When the (100) facet of ZrBaN2 (No. 129) (10.3 Å thick layer) is calculated with HLE17, the electron affinity (EA) is 1.66 eV.
We ran PBEsol on the (11-20) facet of ScInO3 (No. 160) (6.8 Å thick layer) and found that its electron affinity (EA) is 3.82 eV.
We ran HSEsol on the (11-20) surface of MgPb3SnS5 (R3m) (8.1 Å film) (remark: doubtful: the cells may differ in a second way, such as a distortion that only some of them made, so their differences needn't come from the stated change) and found that its electron affinity (EA) is 3.02 eV.
We ran N12 on the (001) facet of BeLiN (No. 14) (4.7 Å thick layer) and found that its electron affinity (EA) is 3.54 eV.